- IrRhNi6 (space group P-6m2): r²SCAN mean Bader basin volume (Ni) 10.3 Å³, mean Bader basin volume (Rh) 14.4 Å³, mean Bader basin volume (Ir) 16.3 Å³
- YCuHfS4 (space group Imma): r²SCAN mean Bader basin volume (Y) 13.9 Å³, mean Bader basin volume (Cu) 15.1 Å³, mean Bader basin volume (Hf) 12.4 Å³, mean Bader basin volume (S) 27.3 Å³
- Co4Ta4Si7 (space group I4/mmm): r²SCAN mean Bader basin volume (Ta) 13.9 Å³, mean Bader basin volume (Co) 11.6 Å³, mean Bader basin volume (Si) 12.8 Å³
- Gd5O4(TeO3)2Cl3 (space group C2/m): r²SCAN mean Bader basin volume (Gd) 14.9 Å³, mean Bader basin volume (Te) 18.8 Å³, mean Bader basin volume (Cl) 30.7 Å³, mean Bader basin volume (O) 14.3 Å³
- AuPd4Se (space group C2/c): r²SCAN mean Bader basin volume (Pd) 16.2 Å³, mean Bader basin volume (Au) 18.4 Å³, mean Bader basin volume (Se) 16.6 Å³
- NbTl2CsO4 (space group Pmn2_1): r²SCAN+rVV10 mean Bader basin volume (Cs) 37.3 Å³, mean Bader basin volume (Tl) 31.0 Å³, mean Bader basin volume (Nb) 11.9 Å³, mean Bader basin volume (O) 18.6 Å³
- C8H12NO5PS2 (space group P2_1/m): r²SCAN+rVV10 mean Bader basin volume (C) 10.1 Å³, mean Bader basin volume (H) 5.8 Å³, mean Bader basin volume (P) 4.5 Å³, mean Bader basin volume (O) 15.5 Å³, mean Bader basin volume (N) 17.3 Å³, mean Bader basin volume (S) 20.5 Å³
- Sm2Zr2O7 (space group Fd-3m): r²SCAN mean Bader basin volume (Sm) 15.3 Å³, mean Bader basin volume (Zr) 10.1 Å³, mean Bader basin volume (O) 14.1 Å³
- Cs2NaTiF6 (space group C2/m): r²SCAN+U mean Bader basin volume (Cs) 33.1 Å³, mean Bader basin volume (Na) 8.0 Å³, mean Bader basin volume (Ti) 7.9 Å³, mean Bader basin volume (F) 15.5 Å³
- PuPbF6 (space group R-3m): r²SCAN+U mean Bader basin volume (Pb) 22.8 Å³, mean Bader basin volume (Pu) 16.7 Å³, mean Bader basin volume (F) 18.2 Å³
- Au8CuMg2 (space group Immm): r²SCAN mean Bader basin volume (Mg) 5.5 Å³, mean Bader basin volume (Cu) 10.9 Å³, mean Bader basin volume (Au) 21.1 Å³
- C11H12N4 (space group P-1): r²SCAN+rVV10 mean Bader basin volume (C) 9.6 Å³, mean Bader basin volume (H) 6.5 Å³, mean Bader basin volume (N) 13.7 Å³
- C28H26N4S4 (space group P-1): r²SCAN+rVV10 mean Bader basin volume (C) 9.2 Å³, mean Bader basin volume (H) 6.8 Å³, mean Bader basin volume (N) 20.8 Å³, mean Bader basin volume (S) 23.0 Å³
- Ag2LaAs2 (space group I4/mmm): r²SCAN mean Bader basin volume (La) 22.8 Å³, mean Bader basin volume (Ag) 19.1 Å³, mean Bader basin volume (As) 23.6 Å³
- Cu6Rh (space group R-3m): r²SCAN mean Bader basin volume (Rh) 15.5 Å³, mean Bader basin volume (Cu) 11.3 Å³
- Ga3AgSr2 (space group Fmmm): r²SCAN mean Bader basin volume (Sr) 20.3 Å³, mean Bader basin volume (Ag) 29.5 Å³, mean Bader basin volume (Ga) 28.0 Å³
- Hg6BaK (space group P-6m2): r²SCAN mean Bader basin volume (K) 20.5 Å³, mean Bader basin volume (Ba) 27.9 Å³, mean Bader basin volume (Hg) 32.0 Å³
- MnPtTeO6 (space group P-31c): r²SCAN+U mean Bader basin volume (Mn) 10.3 Å³, mean Bader basin volume (Pt) 12.5 Å³, mean Bader basin volume (Te) 8.8 Å³, mean Bader basin volume (O) 12.5 Å³
- RhBiS (space group P2_13): r²SCAN mean Bader basin volume (Bi) 22.4 Å³, mean Bader basin volume (Rh) 17.2 Å³, mean Bader basin volume (S) 19.4 Å³
- InCdBr3 (space group Pnma): r²SCAN+rVV10 mean Bader basin volume (Cd) 17.0 Å³, mean Bader basin volume (In) 29.3 Å³, mean Bader basin volume (Br) 33.6 Å³
- Al4SrNa2Si4O16 (space group Iba2): r²SCAN mean Bader basin volume (Na) 9.0 Å³, mean Bader basin volume (Sr) 17.5 Å³, mean Bader basin volume (Al) 3.5 Å³, mean Bader basin volume (Si) 2.8 Å³, mean Bader basin volume (O) 17.9 Å³
- OsK4O4 (space group C2/m): r²SCAN mean Bader basin volume (K) 20.1 Å³, mean Bader basin volume (Os) 19.8 Å³, mean Bader basin volume (O) 17.2 Å³
- Zn4GaAl5 (space group C2/m): r²SCAN mean Bader basin volume (Zn) 17.3 Å³, mean Bader basin volume (Ga) 19.9 Å³, mean Bader basin volume (Al) 14.1 Å³
- UBrCl2 (space group Cmcm): r²SCAN+rVV10 mean Bader basin volume (U) 20.7 Å³, mean Bader basin volume (Br) 32.0 Å³, mean Bader basin volume (Cl) 24.8 Å³
- LaBa2F7 (space group Cm): r²SCAN mean Bader basin volume (Ba) 23.4 Å³, mean Bader basin volume (La) 17.5 Å³, mean Bader basin volume (F) 14.3 Å³
- KVO2(SO4)·3H2O (space group P2_1): r²SCAN mean Bader basin volume (K) 19.6 Å³, mean Bader basin volume (V) 6.7 Å³, mean Bader basin volume (H) 1.8 Å³, mean Bader basin volume (S) 3.5 Å³, mean Bader basin volume (O) 16.1 Å³
- ZnMoTa2 (space group P4/mmm): r²SCAN mean Bader basin volume (Ta) 16.1 Å³, mean Bader basin volume (Mo) 17.6 Å³, mean Bader basin volume (Zn) 15.5 Å³
- Ga3Na4Ge3O12Cl (space group P-43n): r²SCAN mean Bader basin volume (Na) 9.6 Å³, mean Bader basin volume (Ga) 9.1 Å³, mean Bader basin volume (Ge) 8.1 Å³, mean Bader basin volume (O) 18.9 Å³, mean Bader basin volume (Cl) 44.6 Å³
- double perovskite RhZnLa2O6: r²SCAN mean Bader basin volume (La) 17.5 Å³, mean Bader basin volume (Zn) 8.2 Å³, mean Bader basin volume (Rh) 10.6 Å³, mean Bader basin volume (O) 11.8 Å³
- InLa2LiS5 (space group Cmc2_1): r²SCAN mean Bader basin volume (Li) 3.8 Å³, mean Bader basin volume (La) 20.8 Å³, mean Bader basin volume (In) 16.3 Å³, mean Bader basin volume (S) 27.8 Å³
- AuCu3Ba2Sb4 (space group P-4m2): r²SCAN mean Bader basin volume (Ba) 26.1 Å³, mean Bader basin volume (Cu) 16.8 Å³, mean Bader basin volume (Au) 24.9 Å³, mean Bader basin volume (Sb) 29.1 Å³
- NbK7As4 (space group Pmn2_1): r²SCAN+rVV10 mean Bader basin volume (K) 23.6 Å³, mean Bader basin volume (Nb) 18.0 Å³, mean Bader basin volume (As) 49.2 Å³